Calculated properties

r2SCAN meta-GGA predicts that a neutral Cu-on-Au antisite (10-fold site) in CaAu10Cu2 in P-1 (26-atom cell, from the pure elements) has a formation energy E_f of -0.2 eV.
DFT (PBEsol) gives a neutral vacancy on the Ga sublattice (V_Ga) in tetragonal Sc2CoGa in #123 (supercell size: 32 atoms, reference: pure elements) a formation energy E_f of 1.7 eV.